First-principles data

compound & system & method & result \\
\hline
gaseous GeI⁺ & singlet, cation of: iodogermylidyne radical & ωB97X-D3(BJ) & distance between Ge and I 2.371 angstrom \\
the gas-phase ligand exchange GeCl4 + SiH2I2 → GeCl3I + SiH2ClI & - & ωB97X-D3(BJ) & length of the new germanium–iodine bond in the first reaction product 2.45 angstrom; BO_Mayer(Ge–I) of the new bond in product 1 1.11; Hirshfeld partial charge on the Ge atom of the first product 0.36 e; length of the newly formed Si–Cl bond in the second product 2.04 angstrom; Si-Cl Mayer BO (bond formed, product 2) 1.18; charge on the silicon centre in the second product by Hirshfeld partitioning 0.30 e \\